First-principles data

- [In(C3H3O4)(H2O)5]²⁺(aq), octahedral, singlet, ligand bound by 1 carboxyl O, protonated at carboxyl O; ligand, in any protonation state: malonate: B3LYP-D4/C-PCM with no outer waters bond length from In to the ligand's carboxyl O 2.136 Å, shortest bond length from In to water 2.203 Å, longest bond length from In to water 2.216 Å
- [In(C2H4NO2)2(H2O)2]+ in water, octahedral, singlet, ligand bound by 2 amine N and 2 carboxyl O; ligand, in any protonation state: glycinate: B3LYP-D4/C-PCM with no outer waters bond length from In to the ligand's carboxyl O 2.177 Å, bond length from In to the ligand's amine N 2.238 Å, bond length from In to water 2.265 Å
- [In(C4H5O4)(OH)(H2O)4]+ in water, octahedral, singlet, ligand bound by 1 carboxyl O, protonated at carboxyl O; ligand, in any protonation state: succinate: B3LYP-D4/C-PCM with no outer waters bond length from In to the ligand's carboxyl O 2.169 Å, bond length from In to hydroxide 2.102 Å, shortest bond length from In to water 2.221 Å, longest bond length from In to water 2.242 Å
- [In(C4H3O4)(OH)(H2O)4]+ in water, octahedral, singlet, ligand bound by 1 carboxyl O, protonated at carboxyl O; ligand, in any protonation state: maleate: B3LYP-D4/C-PCM with no outer waters bond length from In to the ligand's carboxyl O 2.165 Å, bond length from In to hydroxide 2.047 Å, shortest bond length from In to water 2.237 Å, longest bond length from In to water 2.281 Å